Simulation summary

Formula & Space group & Case & Theory & Remark & V/N [Å^3/atom] \\
\hline
Ti$_{12}$CO$_{3}$N$_{2}$ & Cmm2, No. 35 & external pressure of 2.5 GPa & r2SCAN & - & 12.2 \\
Bi$_{8}$Te$_{3}$ & R$\bar{3}$m, No. 166 & external pressure of 6 GPa & BEEF-vdW & - & 32.7 \\
Ba$_{2}$Pt$_{3}$CuSn$_{4}$ & P$\bar{4}$m2, No. 115 & - & HSEsol & - & 23.3 \\
HfCuPb & Pnma, No. 62 & (100)-plane biaxial strain: +2% & PBEsol & - & 19.4 \\
stannite Cu$_{2}$CdGeSe$_{4}$ & - & - & SOGGA & - & 22.4 \\
SNF$_{3}$ & Pnma, No. 62 & external pressure of 4 GPa & HSE06+D3 & doubtful: two programs disagree under rev-vdW-DF2 & 12.4 \\
CTe$_{2}$ & Pbcn, No. 60 & (001)-plane biaxial strain: -0.8% & rVV10 & - & 33.4 \\
NaCaIrH6 & P4/nmm & - & optB88-vdW & - & 10.6 \\